Computed values

Formula	System	Functional	Remark	Result
scission of surface-bound MoO2(CH3)Cl into surface-bound MoO2Cl and CH3 on Mo(321)	-	harmonic transition-state theory on optB88-vdW//rev-vdW-DF2	the same calculation in rev-vdW-DF2 missed its lab check on barriers; the barrier may be too low, as DFT didn't follow the whole path	log10(kf/s⁻¹) at 200 °C 10.2; log10(kf/s⁻¹) at 300 °C 10.6; log10(kf/s⁻¹) at 400 °C 10.9; log10 of the backward rate constant in site⁻¹ s⁻¹ at 300 °C and unit coverages 4.4
reaction C2* → 2 C* on Ru(0001) precovered with 11.8 F per nm²	in-plane cell area 1.02 nm²	harmonic transition-state theory on rev-vdW-DF2	this method missed its lab check on clean surfaces' barriers; the layer rearranges into a higher form than its reference, and a lower one may exist; the barrier may be too high, as the path starts above the reactants' lowest state	log10(kf/s⁻¹) at 200 °C -6.4; log10(kf/s⁻¹) at 300 °C -3.0; log10(kf/s⁻¹) at 400 °C -0.6